Computed values

1. Cs1 Cu2 Li1 O12 Si4 (space group #12): r2SCAN+U area-weighted mean surface energy from the Wulff construction 0.58 J/m^2, area fraction of the dominant facet family in the Wulff shape 66 %, elongation of the equilibrium crystal shape 1.15